Computed values

With HSE06+D3, we obtain for Bi2AlS4Cl [C2/m] a calculated minimum direct band gap of 2.43 eV, a calculated energy gap including spin-orbit interaction of 2.14 eV, a ρ of 6.04 g cm⁻³ and an energy relative to competing phases of 4 meV/atom.

With HSE06, we obtain for ZnGa2SnN4 [I-42m] a calculated minimum direct band gap of 1.90 eV.

Calculations on CaFe2O4-type BaDy2O4 with HSE06 (remark: 4f levels left out) yield a calculated minimum direct band gap of 4.75 eV.

With HSE06, we obtain for CuIn2Se3Br [P1] a calculated minimum direct band gap of 1.57 eV and a calculated energy gap including spin-orbit interaction of 1.53 eV.